With GW (G0W0 from PBE), we obtain for cubic strontium titanate in Pm-3m, #221 a computed smallest direct gap of 3.676 eV. Measurements on it find a smallest direct gap of 3.74 eV (photoelectrolysis quantum efficiency).

With BEEF-vdW, we obtain for TiZr3S4Se4 in P3m1 (at 1 GPa) a density of states within about 0.4 eV of the Fermi energy of 0.261 states/eV per atom.

Calculations on ordered Hg<sub>0.5</sub>Mg<sub>0.5</sub>Se in Pmmn, #59 with vdW-DF2 yield a density of states within about 0.2 eV of the Fermi energy of 0.190 states/eV per atom.

Calculations on Ga3Al3Sb2PAs3 in Cm (+3% uniaxial strain along [100], other dimensions held) with DFT-HSE06 yield an average nearest-neighbour interatomic distance of 2.476 Å, a shortest bond length from P to its first coordination sphere of 2.380 Å and a longest center-to-vertex distance in the P coordination polyhedron of 2.447 Å.

With BEEF-vdW, we obtain for Cu2HfSSe2 in C2/m (-2.4% uniaxial strain along [010]) a computed smallest direct gap of 0.654 eV.

With DFT-HSE06, we obtain for Rb2Ga2PbSn in P4mm (remark: doubtful: it includes the strain energy of another functional's geometry) a formation enthalpy of -0.17 eV atom⁻¹.

With DFT-r2SCAN, we obtain for Hf3CrN4 in R-3m a formation enthalpy of -1.68 eV atom⁻¹.

With DFT-r2SCAN, we obtain for SnSi5 in R32 (on the lattice of GeSi5) a computed smallest direct gap of 1.070 eV.

Calculations on ZrPd<sub>2</sub>NiSi<sub>4</sub> in Pm, #6 (+2.25% biaxial strain in the (100) plane) with DFT-r2SCAN yield a density of states within about 0.2 eV of the Fermi energy of 0.378 states/eV per atom, an E(ε) − E(0) of 8.320 meV/atom and a mean in-plane stress σ<sub>∥</sub> (positive = tensile) of 3.766 GPa.

Calculations on AlTe (aluminum monotelluride) in Fm-3m, #225 with WC+SOC yield a density of states within about 0.2 eV of the Fermi energy of 0.439 states/eV per atom and an average Fermi velocity of 9.947 10⁵ m/s.

With DFT-PBEsol, we obtain for CsInMo<sub>2</sub>O<sub>8</sub> in P-3m1, #164 (+2.4% uniaxial strain along [11-20], other dimensions held) an E(ε) − E(0) of 2.251 meV/atom and a σ<sub>uniaxial</sub> (tensile > 0) of 1.788 GPa.

Calculations on Pd<sub>3</sub>NiZn<sub>2</sub> in P4/mmm, #123 with DFT-r2SCAN yield a density of states within about 0.2 eV of the Fermi energy of 0.439 states/eV per atom, a degree of spin polarisation around E<sub>F</sub> of -38.22 % and a maximum local spin moment of 0.867 Bohr magnetons.

Calculations on Pb<sub>2</sub>SnTi<sub>3</sub>O<sub>9</sub> in P4/mmm, #123 with mBJ yield a reciprocal of the direction-averaged inverse hole effective mass of 0.592 m_e.

With PET-OMat-S (machine-learned potential), we obtain for Zr<sub>4</sub>BN<sub>3</sub> in Pm-3m, #221 (at 8 GPa) a cell volume per atom of 12.2 Å3/atom.

Calculations on ordered Ta<sub>0.5</sub>Nb<sub>0.5</sub>Rh<sub>3</sub> in P4/mmm, #123 with MS1 yield a cell volume per atom of 14.3 Å3/atom.

Calculations on KMgAsO4 in I-4 with WC yield an average electron effective mass of 0.53 m_e.